baddeleyite TiO2, +1% biaxial strain in the (100) plane | PBE (remark: doubtful: it includes the strain energy of another functional's geometry) | energy relative to the unstrained cell -5.549 meV/atom
GeSi3 (Pmn2_1, No. 31), -1.5% biaxial strain in the (010) plane | Tersoff (force field) | energy relative to the unstrained cell 5.835 meV/atom | mean in-plane stress, positive in tension -3.041 GPa
LiFeC2O6 (R32, No. 155), -1.5% uniaxial strain along [0001] | PET-OMat-S (machine-learned potential) | energy relative to the unstrained cell 0.860 meV/atom | uniaxial stress, positive in tension -1.864 GPa
Y2ScInN4 (C2/m), +1% biaxial strain in the (100) plane | LDA | energy relative to the unstrained cell 3.234 meV/atom | mean in-plane stress, positive in tension 4.001 GPa
Ba2LaTaO6 (R-3, No. 148), +3% biaxial strain in the (0001) plane | PBE | energy relative to the unstrained cell 18.90 meV/atom | mean in-plane stress, positive in tension 6.017 GPa
Pb2AlNbO6 (P4/mmm), +3% uniaxial strain along [110] | PBE | energy relative to the unstrained cell 8.272 meV/atom | uniaxial stress, positive in tension 7.074 GPa
PtAgCu4 (Pm, No. 6), -0.5% biaxial strain in the (001) plane | MACE-MPA-0 (machine-learned potential) | energy relative to the unstrained cell 0.561 meV/atom | mean in-plane stress, positive in tension -1.323 GPa
Fe2CoPd2Ni3 (C2/m, No. 12), -0.8% biaxial strain in the (010) plane | EAM (force field) | energy relative to the unstrained cell 1.226 meV/atom | mean in-plane stress, positive in tension -2.009 GPa
HfZrTi2N4 (Pmmm, No. 47), +0.8% biaxial strain in the (010) plane | MACE-MPA-0 (machine-learned potential) | energy relative to the unstrained cell 2.390 meV/atom | mean in-plane stress, positive in tension 4.295 GPa
HfGeZr2O8 (P1, No. 1), -0.75% uniaxial strain along [100] | PBE | energy relative to the unstrained cell 0.462 meV/atom | uniaxial stress, positive in tension -1.562 GPa
cubic K2SiF6 (Fm-3m, No. 225), +3% uniaxial strain along [111], other dimensions held | PBEsol | energy relative to the unstrained cell 1.322 meV/atom | uniaxial stress, positive in tension 0.947 GPa
GaAlN2 (P3m1, No. 156), +1.5% biaxial strain in the (0001) plane | PET-OMAD-S (machine-learned potential) | energy relative to the unstrained cell 6.387 meV/atom | mean in-plane stress, positive in tension 6.143 GPa
ZrNb2N3 (Immm), -1.2% biaxial strain in the (100) plane | PET-OMat-S (machine-learned potential) | energy relative to the unstrained cell 4.898 meV/atom | mean in-plane stress, positive in tension -5.886 GPa
cubic LaAlO3 (Pm-3m), +1.5% uniaxial strain along [111] | PBEsol | energy relative to the unstrained cell 2.664 meV/atom | uniaxial stress, positive in tension 5.517 GPa
Li2F (P-3m1, No. 164), -0.8% uniaxial strain along [11-20] | PET-OMAD-S (machine-learned potential) | energy relative to the unstrained cell 0.188 meV/atom | uniaxial stress, positive in tension -0.665 GPa
zinc blende SiGe (F-43m, No. 216), -1% biaxial strain in the (001) plane | Tersoff (force field) | energy relative to the unstrained cell 2.066 meV/atom | mean in-plane stress, positive in tension -1.570 GPa
Fe3Co7 (Amm2), +1% biaxial strain in the (001) plane | EAM (force field) | energy relative to the unstrained cell 1.516 meV/atom | mean in-plane stress, positive in tension 2.209 GPa
beta-GeBr4, +4.5% biaxial strain in the (001) plane, other dimensions held | rev-vdW-DF2 | energy relative to the unstrained cell 5.586 meV/atom | mean in-plane stress, positive in tension 0.490 GPa
CuGaPCl (R3m, No. 160), +3% uniaxial strain along [0001] | PET-MAD-S 1.6 (machine-learned potential) | energy relative to the unstrained cell 5.621 meV/atom | uniaxial stress, positive in tension 3.019 GPa
GaAl3O6 (Cm, No. 8), -0.75% biaxial strain in the (001) plane | PET-MAD-S 1.6 (machine-learned potential) | energy relative to the unstrained cell 1.381 meV/atom | mean in-plane stress, positive in tension -3.069 GPa
In2GaP3 (Imm2), -2.4% uniaxial strain along [001] | PET-OMat-S (machine-learned potential) | energy relative to the unstrained cell 2.749 meV/atom | uniaxial stress, positive in tension -1.456 GPa
Mg5Zn3O8 (R3m, No. 160), -0.5% biaxial strain in the (0001) plane | rigid-ion Morse (force field) | energy relative to the unstrained cell 0.573 meV/atom | mean in-plane stress, positive in tension -1.956 GPa
rutile-type ZrO2, -0.5% biaxial strain in the (001) plane | rigid-ion Morse (force field) | energy relative to the unstrained cell 0.896 meV/atom | mean in-plane stress, positive in tension -2.255 GPa
defect chalcopyrite ZnGa2S4 (I-4, No. 82), +1% biaxial strain in the (001) plane | PET-OMAD-S+D3(BJ) (machine-learned potential) | energy relative to the unstrained cell 0.857 meV/atom | mean in-plane stress, positive in tension 0.680 GPa
NiCu (P-6m2, No. 187), -2% biaxial strain in the (0001) plane | PET-OMat-S (machine-learned potential) | energy relative to the unstrained cell 11.20 meV/atom | mean in-plane stress, positive in tension -8.372 GPa
Li4NaF5 (I4/mmm), +1.12% shear strain between [001] and [100] | vdW-DF-cx | energy relative to the unstrained cell 0.172 meV/atom | shear stress 0.502 GPa
HgZn2SeTe2 (P3m1, No. 156), +4.5% biaxial strain in the (10-10) plane, other dimensions held | PET-OMAD-S (machine-learned potential) | energy relative to the unstrained cell 36.68 meV/atom | mean in-plane stress, positive in tension 4.176 GPa
SnGeSi4O12 (C2, No. 5), -0.8% biaxial strain in the (001) plane | rigid-ion Morse (force field) | energy relative to the unstrained cell 0.409 meV/atom | mean in-plane stress, positive in tension -0.570 GPa
tetragonal ZrOS (P4/nmm), -3% uniaxial strain along [110] | PBEsol | energy relative to the unstrained cell 11.30 meV/atom | uniaxial stress, positive in tension -9.108 GPa
HfZrO4 (P-4m2, No. 115), +1% biaxial strain in the (001) plane | PET-OMat-S (machine-learned potential) | energy relative to the unstrained cell 3.869 meV/atom | mean in-plane stress, positive in tension 5.352 GPa
Ba2Zr6BCl17 (I4/m), +1.2% biaxial strain in the (110) plane | PET-MAD-S 1.6 (machine-learned potential) | energy relative to the unstrained cell 1.061 meV/atom | mean in-plane stress, positive in tension 0.562 GPa
ZnIn2O4 (Pnma), +2.4% uniaxial strain along [100] | MACE-MPA-0 (machine-learned potential) | energy relative to the unstrained cell 4.005 meV/atom | uniaxial stress, positive in tension 4.048 GPa